Calculated properties

[rev-vdW-DF2] the reaction Al(CH3)2Cl* → Al(CH3)Cl* + CH3* on Al-terminated θ-CuAl2(001): aluminum-carbon distance in the activated complex (bond being broken) = 2.71 angstrom, TS imaginary mode frequency with a frozen slab (absolute value) = 94 cm-1, net Bader charge of the adsorbate at the transition state = -0.60 e, ZPE(TS) − ZPE(reactant state) = 0.00 eV